{"compound": "PtNi2Si6", "space_group": "P-3m1", "system": "(11-20) surface, 5.9 Å thick layer", "method": "r2SCAN", "density of states within about 0.2 eV of the Fermi energy [states/eV per atom]": 0.495}